Calculated properties

Within r2SCAN+rVV10, a shorted capacitor of wurtzite Al0.67Sc0.33N (0001) on Ti-ended TiN(111) and under Ru(0001) (8 cation planes thick, ordered alloy with zigzag chains of the rarer cation, rock-salt TiN and hcp Ru strained to fit the film, abrupt single-domain model, polarized toward the top interface, at the interface that the polarization points away from) (remark: not checked against measurements; the bottom electrode is strained by up to 5.6%) is found to have an areal density of contacts from the film's Sc to the electrode's Ti of 14.5 per nm², a shortest length of contacts from the film's Sc to the electrode's Ti of 2.69 Å and a mean length of contacts from the film's Sc to the electrode's Ti of 3.18 Å.
a capacitor at V = 0 (film: wurtzite Al₀.₆₇Sc₀.₃₃N (0001), both electrodes: TiN (111) with Ti termination) (8 cation planes thick, ordered alloy with zigzag chains of the rarer cation, rock-salt TiN strained to fit the film, abrupt single-domain model, with 2/3 N added for each outermost cation at its top interface, polarized toward the top interface, at the interface that the polarization points toward) was studied in r2SCAN+rVV10 (remark: not checked against measurements; the electrode is strained by up to 5.6%), where its areal density of contacts from the film's Sc to the electrode's Ti equals 10.9 per nm², its shortest length of contacts from the film's Sc to the electrode's Ti equals 3.20 Å and its mean length of contacts from the film's Sc to the electrode's Ti equals 3.37 Å.